Simulation summary

According to LAK on r²SCAN geometries, an O atom (bonded to 2 In and 2 Zn; 2.81 Å from the defect) at an O vacancy holding two H (charge 0; as two H on metals; the missing O was bonded to 3 In and 1 Zn; nearest metals In at 1.7 Å, Zn at 2.3 Å, In at 2.4 Å, In at 2.7 Å and In at 3.6 Å) in amorphous oxide of In and Zn in the atomic ratio 1:3 (remark: such values missed their lab check; a learned potential made the glass) has a ¹⁷O QCC (C_Q) of -2.14 MHz.
According to harmonic transition-state theory on rev-vdW-DF2, the decomposition of adsorbed Ni(cyclo[CCHCHCHCH])(NO) to adsorbed Ni(NO) and adsorbed cyclo[CCHCHCHCH] on the aluminum-terminated (100) surface of NiAl (remark: this method missed its lab check on barriers; a lower path, on which other bonds change too, may exist) has a lg(k_rev/s⁻¹) at 300 °C, site-normalised, unit coverages of 6.6.
At the PBE0-D3(BJ) on r²SCAN+rVV10 geometries level, the reaction Si-H + CH3OH → Si-OCH3 + H2 of one molecule with one Si-H bond in non-crystalline SiC hydrogenated to 42 at.% H (cell formula Si40C44H60) (for a single site chosen for its low-energy transition state, bond length 1.49 Å, the Si under attack bound to 1 H and 3 C and the departing H to 1 Si) (remark: the glass is a bond-switching model) shows a calculated supercell bandgap at the Γ point prior to insertion of the molecule of 4.32 eV, a calculated Eg(Γ) of the cell in the reactant complex of 4.33 eV, a calculated gamma-point energy gap of the simulation cell at the TS geometry of 4.30 eV and a calculated HOMO–LUMO gap of the product cell at Γ of 4.31 eV.
According to LAK on r²SCAN geometries, an O atom (bonded to 4 Zn; to 1 Ga and 3 Zn without the defect; 2.18 Å from the defect) at an O vacancy holding two H (charge +2; as one H on metal and a hydroxyl; the missing O was bonded to 2 Ga and 2 Zn; nearest metals Zn at 1.5 Å, Ga at 1.9 Å, Zn at 2.2 Å, Ga at 2.3 Å and Ga at 3.3 Å) in In-Ga-Zn oxide (amorphous, 1:3:2 metal atomic ratio) (remark: such values missed their lab check; a learned potential made the glass; the sign means little, as η is near 1) has a ¹⁷O QCC (C_Q) of -3.69 MHz.
According to PBEsol on r²SCAN geometries, Sc migration by the vacancy mechanism in TiN in Fm-3m (on Ti's site, paired with a vacancy of Ti, rich limits set by the pure elements or spontaneous vacancies, ignoring other compounds) (remark: the same calculation in r2SCAN missed its lab check; diffusion in real samples may be far faster) has a diffusion activation energy at the equilibrium vacancy concentration under Ti-rich conditions of 6.49 eV and a diffusion activation energy at the equilibrium vacancy concentration under N-rich conditions of 3.95 eV.
At the HSE06 ΔSCF on r²SCAN+rVV10 geometries level, a surface O atom (bonded to H and Zr, and to Hf of the adsorbate; 0.4 Å above the adsorbate-free surface's top heavy atom) beside intact adsorbed HfCp(NMe2)3 on hydroxylated m-ZrO2(-111) slab with 4.5 bridge-bonded OH per nm² of surface (adsorbed at a surface density of 0.75 × 10¹⁴ per cm²) (remark: its lab check passed, but had no case like this; partly dissociated, with a bond stretched by over 18%; at best metastable, as a reacted form is lower; a bond of the surface opens) shows an O 1s core-level binding energy (CLBE, from the surface's pre-adsorption vacuum level, aligned to one measured peak) of 535.98 eV and an oxygen 1s core-electron binding energy shift (ΔCEBE) from the same level in the substrate of 1.35 eV.
At the r2SCAN level, an O atom (bonded to 2 In and 2 Zn; 3.45 Å from the defect) at an O vacancy with one H 2.2 Å away (charge -1; as H on metal; the missing O was bonded to 4 Zn; the metals nearest to the vacant site are Zn at 1.6 Å, Zn at 1.6 Å, Zn at 1.9 Å, Zn at 2.3 Å and Zn at 3.4 Å) in amorphous oxide of In and Zn in the atomic ratio 1:5 (remark: such values missed their lab check; a learned potential made the glass; it may ionize in a larger cell; metals trap two of the electrons, and in HSE06 such forms are almost never as stable as charge +1) shows a ¹⁷O QCC (C_Q) of 2.10 MHz and an electric field gradient asymmetry parameter of 0.76.
At the r²SCAN+rVV10 level, the reaction Si-O + HBr → Si-Br + H-O of one molecule with one Si-O bond in BPSG with an atomic ratio B:P:Si = 3:2:14 (modeled as Si28B6P4O75) (attack on Si bonded to 4 O, cleaving one typical 1.61 Å bond to O that bridges 2 Si at 150°) (remark: this method missed its lab check on reaction energies; the glass is a bond-switching model) shows an energy of reaction from the separated gas molecule and glass, negative when energetically favored of 1.14 eV.